DFT results

GGA-PBEsol predicts that Nb2TiAlC2 [P63mc] has a density of states N(E) averaged over approximately EF ± 0.4 eV of 0.318 states/eV per atom, a polycrystalline shear modulus in the Voigt-Reuss-Hill approximation of 142.6 GPa, an isotropic Young's modulus in the Voigt–Reuss–Hill (VRH) scheme of 342.9 GPa, an elastic stiffness c11 of 392.6 GPa, an elastic stiffness c12 of 88.56 GPa and an elastic stiffness c13 of 112.0 GPa. GGA-PBEsol gives TiPd3 [I4/mmm] (remark: doubtful: it relaxed to a cell whose proportions differ from the given one's by over 8%) a density of states N(E) averaged over approximately EF ± 0.4 eV of 0.650 states/eV per atom.